DFT results

1. (0001) surface of α-quartz (SiO2) with 9.7 geminal silanol groups per nm², N atom (in C12H33HfN4; bonded to H, 2 C and Hf; donating an H bond to O) of reacted Hf(NEtMe)4 (turned into C12H33HfN4 (with H from the slab, on O)), adsorbed at a surface density of 0.70 × 10¹⁴ per cm²: HSE06 ΔSCF on r²SCAN+rVV10 geometries (remark: not checked against measurements; other products may be lower) N 1s binding energy shift vs. N bound to 2 C and Hf in gaseous TEMAH 2.66 eV